Q: What does r2SCAN meta-GGA give for KZnSeF (space group P6₃mc)?
A: The ab-plane hole mass is 0.55 m_0.

Task: estimate the r2SCAN+rVV10 result for K5OIBr2 (space group Immm).
Answer: hole effective mass along the a axis 0.67 m_0

Task: estimate the r2SCAN+rVV10 result for cesium potassium europium antimonide (CsKEu₂Sb₂) (space group P4mm).
Answer: ab-plane hole mass 35 m_0

Q: What does r2SCAN meta-GGA give for Rb₂TeF₇ (space group C2/c)?
A: The hole eff. mass (b direction) is 7.1 m_0, the hole effective mass at 18° from the a* axis is 23 m_0 and the hole band mass in a direction inclined at 18° to [001] is 32 m_0.

Q: What does r2SCAN meta-GGA give for SbP₂O₇ (space group Pna2₁)?
A: The m_h* along c is 7.4 m_0, the hole effective mass along the a axis is 13 m_0 and the hole eff. mass (b direction) is 19 m_0.

Task: estimate the r2SCAN meta-GGA result for cesium vanadium oxide (Cs₄V₂O₇) (space group C2/m).
Answer: hole effective mass at 5° from the a axis 6.5 m_0 and hole eff. mass (b direction) 13 m_0

Task: estimate the r2SCAN+U result for sodium iron technetium fluoride (Na₂FeTcF₈) (space group Cmmm).
Answer: m_h* along c 26 m_0

Task: estimate the r2SCAN+U result for PbCoPaO5 (space group C2/c).
Answer: hole effective mass at 4° from the a axis 1.8 m_0, hole eff. mass (b direction) 7.4 m_0 and m_h at 4° to the (001) plane normal 8.7 m_0

Q: What does r2SCAN meta-GGA give for potassium chromium plutonium oxide (K₂CrPu₃O₁₂) (space group C2/m)?
A: The hole band mass in a direction inclined at 16° to [001] is 2.0 m_0, the hole effective mass at 16° from the a* axis is 7.1 m_0 and the hole eff. mass (b direction) is 7.3 m_0.

Q: What does r2SCAN+U give for francium nickel cobalt fluoride (FrNiCoF₆) (space group Imma)?
A: The hole eff. mass (b direction) is 1.1 m_0, the hole effective mass along the a axis is 6.1 m_0 and the m_h* along c is 8.1 m_0.

Task: estimate the r2SCAN+U result for actinium zinc manganese oxide (Ac₂ZnMnO₆) (space group C2/m).
Answer: hole eff. mass (b direction) 1.0 m_0, hole effective mass at 5° from the a* axis 1.1 m_0 and hole band mass in a direction inclined at 5° to [001] 1.4 m_0

Task: estimate the r2SCAN+rVV10 result for Cs₂HgSBr₆ (space group I4/mmm).
Answer: ab-plane hole mass 2.3 m_0 and m_h* along c 0.59 m_0

Q: What does r2SCAN+rVV10 give for francium potassium hydride (FrK₄H₅) (space group C2/m)?
A: The hole effective mass along the a axis is 0.93 m_0, the hole eff. mass (b direction) is 1.6 m_0 and the hole effective mass m_h* normal to the (001) plane is 8.8 m_0.

Q: What does r2SCAN+rVV10 give for 3R-tantalum diselenide?
A: The ab-plane hole mass is 0.95 m_0 and the m_h* along c is 7.8 m_0.

Q: What does r2SCAN meta-GGA give for Ag₅VO₄F₂ (space group Amm2)?
A: The m_h* along c is 1.6 m_0, the hole effective mass along the a axis is 1.7 m_0 and the hole eff. mass (b direction) is 33 m_0.

Task: estimate the r2SCAN meta-GGA result for Li6WP4 (space group P63mc).
Answer: ab-plane hole mass 1.6 m_0 and m_h* along c 1.0 m_0